m-hafnia, tantalum interstitial (Ta_i), total magnetic moment 1 μB for q = 0 and 0 μB for q = -1 by DD-r2SCAN (remark: the host also self-traps holes; such values missed their lab check) => photoluminescence linewidth at 0 K for recombination of a valence-band hole with the defect in charge state -1 0.43 eV
4H-silicon carbide, molybdenum interstitial (Mo_i), total magnetic moment 2 μB for q = +2 and 1 μB for q = +1 by HSE06 (remark: the spin is unsure; such values missed their lab check) => emission bandwidth at 0 K for electron capture by a center of charge +2 0.37 eV